Calculated properties

At the scalar-relativistic CCSD(T) level, the Zr–Pd pair (neutral atoms, isolated) (lowest state found, E(AB) − E(A) − E(B)) (remark: not checked against measurements) shows an interaction energy (0.4 Å apart) of 5230.3 eV, an interaction energy (0.45 Å apart) of 3677.1 eV, an interaction energy (0.5 Å apart) of 2668.2 eV, an interaction energy (0.6 Å apart) of 1518.2 eV, an interaction energy (0.7 Å apart) of 906.1 eV and an interaction energy (0.8 Å apart) of 537.0 eV. At the scalar-relativistic LDA level, the S–Sc pair (neutral atoms, isolated) (lowest state found, E(AB) − E(A) − E(B)) (remark: not checked against measurements) shows an interaction energy (0.15 Å apart) of 11568.0 eV, an interaction energy (0.2 Å apart) of 6630.8 eV, an interaction energy (0.25 Å apart) of 4228.5 eV, an interaction energy (0.3 Å apart) of 2874.6 eV, an interaction energy (0.35 Å apart) of 1966.3 eV and an interaction energy (0.4 Å apart) of 1386.7 eV. At the scalar-relativistic PBE0 level, an isolated pair of neutral Sb atoms (lowest electronic state found, relative to the separate atoms) (remark: not checked against measurements) shows an interaction energy (2.4 Å apart) of -2.678 eV. According to scalar-relativistic CCSD(T), an isolated pair of neutral Ba and Pb atoms (lowest electronic state found, relative to the separate atoms) (remark: not checked against measurements; lacks spin-orbit coupling, which matters here) has an interaction energy (2 Å apart) of 9.482 eV, an interaction energy (2.2 Å apart) of 4.215 eV, an interaction energy (2.4 Å apart) of 1.648 eV, an interaction energy (2.6 Å apart) of 0.519 eV and an interaction energy (2.8 Å apart) of -0.427 eV. At the scalar-relativistic PBE0 level, the Te–Re pair (neutral atoms, isolated) (lowest state found, E(AB) − E(A) − E(B)) (remark: not checked against measurements; lacks spin-orbit coupling, which matters here) shows an interaction energy (1.8 Å apart) of 7.590 eV, an interaction energy (2 Å apart) of 0.897 eV, an interaction energy (2.2 Å apart) of -1.915 eV and an interaction energy (2.4 Å apart) of -2.738 eV. According to scalar-relativistic CCSD(T), the Sr–Cs pair (neutral atoms, isolated) (lowest state found, E(AB) − E(A) − E(B)) (remark: not checked against measurements) has an interaction energy (4.4 Å apart) of -0.037 eV. According to scalar-relativistic ωB97M-V, the Na–Pb pair (neutral atoms, isolated) (lowest state found, E(AB) − E(A) − E(B)) (remark: not checked against measurements; lacks spin-orbit coupling, which matters here) has an interaction energy (2.6 Å apart) of -0.808 eV. According to scalar-relativistic ωB97M-V, an isolated pair of neutral Al and Au atoms (lowest electronic state found, relative to the separate atoms) (remark: not checked against measurements) has an interaction energy (2 Å apart) of -2.202 eV. According to scalar-relativistic Hartree-Fock, an isolated pair of neutral Ar and Kr atoms (lowest electronic state found, relative to the separate atoms) (remark: the same calculation in r2SCAN missed its lab check on noble gases' repulsion below 80 eV) has an interaction energy (0.2 Å apart) of 11835.8 eV, an interaction energy (0.25 Å apart) of 7241.8 eV, an interaction energy (0.3 Å apart) of 4722.8 eV, an interaction energy (0.35 Å apart) of 3264.3 eV, an interaction energy (0.4 Å apart) of 2363.1 eV and an interaction energy (0.45 Å apart) of 1723.3 eV. At the scalar-relativistic MP2 level, an isolated pair of neutral Cl and Ar atoms (lowest electronic state found, relative to the separate atoms) (remark: not checked against measurements) shows an interaction energy (1.8 Å apart) of 4.688 eV, an interaction energy (2 Å apart) of 2.267 eV, an interaction energy (2.2 Å apart) of 1.066 eV, an interaction energy (2.4 Å apart) of 0.482 eV, an interaction energy (2.6 Å apart) of 0.201 eV and an interaction energy (2.8 Å apart) of 0.068 eV. According to scalar-relativistic LDA, the Ar–V pair (neutral atoms, isolated) (lowest state found, E(AB) − E(A) − E(B)) (remark: not checked against measurements) has an interaction energy (1.1 Å apart) of 50.89 eV, an interaction energy (1.2 Å apart) of 34.12 eV, an interaction energy (1.3 Å apart) of 22.96 eV, an interaction energy (1.4 Å apart) of 15.36 eV, an interaction energy (1.5 Å apart) of 10.11 eV and an interaction energy (1.6 Å apart) of 6.439 eV. At the scalar-relativistic PBE0 level, the N–Ba pair (neutral atoms, isolated) (lowest state found, E(AB) − E(A) − E(B)) (remark: not checked against measurements) shows an interaction energy (0.2 Å apart) of 7167.0 eV, an interaction energy (0.25 Å apart) of 4416.1 eV, an interaction energy (0.3 Å apart) of 2913.4 eV, an interaction energy (0.35 Å apart) of 2030.0 eV, an interaction energy (0.4 Å apart) of 1458.8 eV and an interaction energy (0.45 Å apart) of 1062.2 eV.